With r2SCAN on r2SCAN+rVV10 geometries, we obtain for a surface O atom (bonded to H and Hf, and to Ru of the adsorbate; accepting an H bond from O; 0.1 Å above the adsorbate-free surface's top heavy atom) beside the adsorbed product of the step Ru(chd)(CO)3 → Ru(chd)(CO)2* + CO (chd = 1,3-cyclohexadiene) on (-111)-oriented monoclinic HfO2 after surface hydroxylation (2.3 × 10¹⁴ terminal and 2.3 × 10¹⁴ bridging OH groups/cm²) (adsorbate coverage of 0.76 per nm²) (remark: the product may have lower forms) a Bader charge of O (ground state) of -1.26 e and a Bader charge of O (with the core hole, counting its charge) of -0.85 e.

Calculations on an O atom (bonded to 3 Hf at 1.99 to 2.15 Å; 2.6 Å from the defect's centre; 4.1 Å into the monoclinic HfO2(010) from the electrode's outer plane) at interstitial N (2.1 Å into the monoclinic HfO2(010) from the electrode's outer plane) in a stack of TiN(001)/HfO2(010)/TiN(001) heterostructure with HfO2 in the monoclinic phase with DFT (r2SCAN) (remark: one small model of the interface; the stack has a lower, rebuilt form; includes a wider rearrangement of the stack; atoms move off their sites) yield a Bader charge of O (ground state) of -1.32 e and a gain of electrons on the atom with a core hole (in the bands within about 1 eV of the Fermi level) of 0.00.

With r2SCAN on r2SCAN+rVV10 geometries, we obtain for a surface O atom (bonded to 3 Ga; 1.5 Å below the surface's top heavy atom) of bare amorphous InGaZnO4 (remark: one small patch, and a learned potential made the glass) a Bader charge of O (ground state) of -1.28 e and a Bader charge of O (with the core hole, counting its charge) of -0.77 e.

With r2SCAN on r2SCAN+rVV10 geometries, we obtain for a surface O atom (bonded to H and Ir, and to Si of the adsorbate; 1.0 Å above the adsorbate-free surface's top heavy atom) beside reacted SiHMe3 (split into C3H9Si (on O) and H (on O)) on Ir(111)-(2×2) with 0.25 ML of O in fcc sites (adsorbate coverage of 0.98 per nm²) (remark: other products may be lower) a Bader charge of O (ground state) of -1.40 e and a Bader charge of O (with the core hole, counting its charge) of -0.97 e.